Formula  Symmetry  Case  Method  Remark  Result
magnesium telluride  -  slab cut parallel to the (10-10) plane, about 12 Å thick, with sulfur in place of the outermost tellurium  LAK  -  calculated lowest direct bandgap 3.148 eV
NaBiF4  R-3m  (11-20) surface, 6.2 Å film  PBEsol+D3(BJ)  -  E_surf 0.65 J/m^2
WMoSe4  Pmma  sheet, 1 layer  r2SCAN+rVV10  -  conduction band minimum below the vacuum level 3.87 eV
CsCl-type RuTi  -  neutral V_Ti center, Ru-rich environment, 32 atoms per supercell  r2SCAN meta-GGA  -  ΔEf 2.47 eV
tetragonal scandium tantalate  I-4m2  -  DFT (PBEsol)  -  formation energy -3.23 eV/atom
tetragonal IrLaGe3  I4mm  (100)-oriented surface, 8.8 Å slab  optB88-vdW  doubtful  electronic DOS in a window of about ±0.2 eV centered on the Fermi energy 0.456 states/eV per atom
trigonal VFe2N3  P3m1  (11-20)-oriented surface, 4.5 Å slab  DFT (PBEsol)  doubtful  calculated band gap 0.00 eV
monoclinic Hf3SSe3Te2  Cm  -  PBE+D3(BJ)  -  mean layer spacing 6.331 Å
cubic MnV  Pm-3m  -  DFT (PBEsol)  -  electronic DOS in a window of about ±0.2 eV centered on the Fermi energy 0.380 states/eV per atom; average vF 4.807 10⁵ m/s
orthorhombic Sn8CuAu  C222  -  RPBE  -  formation energy 0.04 eV/atom
triclinic Ge6S2SeTe3  P1  neutral Ge_S center (site 1 of 2), 24-atom host supercell, chemical potentials taken from the elemental phases  PET-OMAD-S (machine-learned potential)  -  ΔEf 1.17 eV
cubic KCs7F8  Fm-3m  -  optB88-vdW  doubtful  orientationally averaged effective hole mass (harmonic average) 1.896 m_0